Calculated properties

According to r²SCAN, P$_{2}$PtZn$_{3}$ (P-4m2) has a density of 7.87 g/cm³, a cohesive energy of 2.93 eV/atom and a states at Fermi level of 0.105 per eV per atom.

At the r2SCAN+rVV10 level, Hg$_{9}$O (R-3m) shows a density of 13.07 g/cm³, an energy above competing phases of 59 meV/atom, a cohesive energy of 0.99 eV/atom and a states at Fermi level of 0.29 per eV per atom.

At the r²SCAN level, LiMgSb (P4/nmm) shows a density of 3.47 g/cm³ and a cohesive energy of 2.55 eV/atom.

At the r²SCAN level, AuO$_{3}$Y (Pnma) shows a density of 8.28 g/cm³, an energy above competing phases of 102 meV/atom and a cohesive energy of 5.19 eV/atom.

At the r²SCAN level, CsLuS2 (R-3m) shows a density of 5.55 g/cm³ and a cohesive energy of 4.81 eV/atom.

According to rev-vdW-DF2, tetradymite-type Bi2Te2Se (R-3m) has a density of 7.53 g/cm³ and an energy above competing phases of -7 meV/atom. When it is measured, the density is 8.08 g/cm³ (kawazulite, calculated from X-ray cell).

According to r2SCAN+rVV10, Ge$_{2}$Te$_{3}$Tl$_{2}$ (R-3m) has a density of 7.50 g/cm³, an energy above competing phases of 83 meV/atom, a cohesive energy of 3.03 eV/atom and a states at Fermi level of 0.04 per eV per atom.

According to r2SCAN+rVV10, Ba$_{3}$H$_{12}$Ir$_{2}$ (P-3m1) has a density of 5.94 g/cm³, an energy above competing phases of -65 meV/atom and a cohesive energy of 3.61 eV/atom.

According to r²SCAN, CdCu (Fd-3m) has a density of 9.21 g/cm³, a cohesive energy of 2.35 eV/atom and a states at Fermi level of 0.251 per eV per atom.

At the PBEsol level, Th2Tc3Ga (R-3m) shows a density of 12.23 g/cm³ and a states at Fermi level of 0.79 per eV per atom.

At the r2SCAN+D4 level, As$_{4}$O$_{14}$SiTi (C2) shows a density of 4.30 g/cm³ and an energy above competing phases of 46 meV/atom.

According to LDA, Li2MgSi (P63mc) has a density of 1.70 g/cm³ and a states at Fermi level of 0.09 per eV per atom.

According to r²SCAN, KMgSb (P4/nmm) has a density of 3.21 g/cm³, an energy above competing phases of -125 meV/atom and a cohesive energy of 2.45 eV/atom.

At the r²SCAN level, Br$_{3}$CsMg (Pm-3m) shows a density of 4.21 g/cm³, an energy above competing phases of 38 meV/atom and a cohesive energy of 3.14 eV/atom.

According to r²SCAN, BeHf$_{2}$SiTe (P-6m2) has a density of 9.76 g/cm³, an energy above competing phases of 10 meV/atom, a cohesive energy of 5.45 eV/atom and a states at Fermi level of 0.20 per eV per atom.

According to r²SCAN, InPt$_{2}$Y (P6$_{3}$/mmc) has a density of 12.22 g/cm³, an energy above competing phases of -26 meV/atom, a cohesive energy of 5.54 eV/atom and a states at Fermi level of 0.56 per eV per atom.